| formula | symmetry | functional | result |
|---|---|---|---|
| SrPdZrS3 | P21/m | DFT (r2SCAN) | 400–700 nm absorption cross section per volume of a sphere in water in the small-particle limit 7.0 μm²/μm³; 700–1350 nm absorption cross section per volume of a sphere in water in the small-particle limit 2.4 μm²/μm³ |
| Ta3SrSe6 | P63/mcm, No. 193 | r2SCAN+rVV10 | average volume of strontium atoms by Bader partitioning 20.8 Å3; average volume of tantalum atoms by Bader partitioning 14.4 Å3; average volume of selenium atoms by Bader partitioning 29.8 Å3 |
| SrPr2Sc2O7 | I4/mmm | DFT (r2SCAN) | Sc quadrupolar coupling constant CQ (absolute value) 17.5 MHz; frequency of the uppermost Sc NQR line 3.74 MHz |
| Rb2SrThO4 | P2/m | DFT (r2SCAN) | ΔHf -2.81 eV per atom |
| AlIrMg | P-62m, No. 189 | DFT (r2SCAN) | g(EF) 0.31 per eV per atom |
| Ag2RbAs3Se6 | P21/c, No. 14 | r2SCAN+rVV10 | closest As–Se contact distance 2.36 Å; closest Ag–Se contact distance 2.57 Å; closest Rb–Se contact distance 3.52 Å |
| Ba2OS | Pmn21, No. 31 | r2SCAN+rVV10 shifted to the HSE06 gap | energy at which direct absorption first reaches 1 per micrometre 3.35 eV; calculated absorption threshold measured from the band-gap energy 0.09 eV; energy at which direct absorption first reaches 10 per micrometre 4.08 eV; α at 589 nm (direct transitions only) 0.00 per μm; photovoltaic efficiency limit of a 0.5 μm film from direct optical transitions 1.9 % |
| In3Se2 | Fdd2 | r2SCAN+rVV10 | real dielectric function ε1(633 nm) 4.5; imaginary dielectric function ε2(633 nm) 27 |
| PtNb2Se6 | C2/m, No. 12 | r2SCAN+rVV10 | incompressibility 42 GPa |
| ScCu2GdO2Se2 | P4mm, No. 99 | DFT (r2SCAN) | number of electrons in occupied 3d states per Sc atom 1.2; band center ε_3d − E_VBM of occupied Sc states -4.62 eV; number of electrons in occupied 2p states per O atom 4.9; band center ε_2p − E_VBM of occupied O states -4.52 eV; number of electrons in occupied 4p states per Se atom 4.9; band center ε_4p − E_VBM of occupied Se states -3.67 eV |
| Y4CAsS2 | I4/mmm, No. 139 | DFT (r2SCAN) | real dielectric function ε1(633 nm) 4.1; imaginary dielectric function ε2(633 nm) 7.9 |
| tetragonal magnesium cobalt hydride | - | DFT (r2SCAN) | electron effective mass in the ab plane 0.87 m_e; effective mass of electrons along the crystallographic c axis 0.46 m_e |
| K3CrF6 | Fm-3m | r2SCAN+U | average spin moment per Cr atom including induced moments 3 Bohr magnetons |
| Pu2RbBr6 | P-31m, No. 162 | r2SCAN+rVV10 | energy above the convex hull 28 meV atom⁻¹; cohesion energy 3.84 eV per atom; density 4.95 g cm⁻³; DFT+SOC formation energy -1.881 eV per atom |
| CdIrGd4 | F-43m, No. 216 | DFT (r2SCAN) | C11 101 GPa; C12 41.6 GPa; C44 28.0 GPa |
| Ni2PtCu5 | I4/mmm | DFT (r2SCAN) | imaginary part of the interband dielectric function at 3 eV 11; imaginary part of the interband dielectric function at 5 eV 5.4 |